Computed values

Crystal, Symmetry, Theory, Remark, net magnetic moment μ [μ_B/atom]
InSb2Te, P-3m1, r2SCAN+rVV10, -, 0.00
3R-CaGe2, -, rev-vdW-DF2, -, 0.00
Pd2BiPo, P-6m2, r2SCAN, -, 0.00
Zr2TiN, Immm, r2SCAN, -, 0.00
Ba5Sb4, Cmce, r2SCAN+rVV10, -, 0.00
NiVO4, C2/c, HSE06, the magnetic order is undecided, 0.00
Pd5AgP, P4/mmm, r2SCAN, -, 0.00
Ti8Al, I4/mmm, r2SCAN, the magnetic order is undecided, 0.00
CaTa2Ru3, P4/mmm, r2SCAN, -, 0.00
clinopyroxene ZnSiO3, -, r2SCAN, -, 0.00
MgSbF5, C2/c, r2SCAN, -, 0.00
SrZn2Sb2, P-3m1, r2SCAN+rVV10, -, 0.00
Ir2AgGa, P4/mmm, r2SCAN, -, 0.00
Y4ZnGa3, Imm2, revTPSS, -, 0.00
HfTe3O8, Ia-3, HSE06, -, 0.00
CaV4O6, C2/c, r2SCAN+U, -, 0.00
Ba3Ga3As, Imm2, r2SCAN, -, 0.00
Pt2AgCd4, R-3m, r2SCAN, -, 0.00
NaCl-type ThN, -, PBEsol, -, 0.00
La4Sb2Te, I-42d, r2SCAN+rVV10, -, 0.00
FeV3(PO4)6, R3, r2SCAN+U, the magnetic order is undecided, 0.15
Co2CuGe2, P-6m2, OFR2, the magnetic order is undecided, 0.00
Sb8Te9, R-3m, r2SCAN+D4, -, 0.00
ZnMnO3, R-3, r2SCAN+U, -, 0.60
BeZnGe2As4, I-4, r2SCAN, -, 0.00
La2Rh, R-3m, r2SCAN, the magnetic order is undecided, 0.14
Os3Sn7, Im-3m, r2SCAN, -, 0.00
Lu3Co2Ge7, Cmmm, r2SCAN, -, 0.00
ordered PbZr0.75Ti0.25O3, Pm, HSE06, -, 0.00
KCa3Pd8, R3m, r2SCAN, -, 0.00
Ni2TiO4, Fd-3m, r2SCAN+U, -, 0.57
La11V4O26, P-1, r2SCAN, the magnetic order is undecided, 0.02